{"compound": "isolated slab with 8 metal-atom layers built from bulk P21/c ZrO2 in the (-101) orientation", "system": "35 Å² surface cell with 1 O chemisorbed on each side of the slab in a peroxide configuration", "method": "r²SCAN+rVV10", "remark": "not checked against measurements", "mean nearest-neighbor cation–anion distance in cation layer 1 from the face with higher E_vac [Å]": 2.096, "mean nearest-neighbor cation–anion distance in cation layer 2 from the face with higher E_vac [Å]": 2.143, "mean nearest-neighbor cation–anion distance in cation layer 3 from the face with higher E_vac [Å]": 2.145, "mean nearest-neighbor cation–anion distance in cation layer 4 from the face with higher E_vac [Å]": 2.143, "mean nearest-neighbor cation–anion distance in cation layer 5 from the face with higher E_vac [Å]": 2.144, "mean nearest-neighbor cation–anion distance in cation layer 6 from the face with higher E_vac [Å]": 2.146}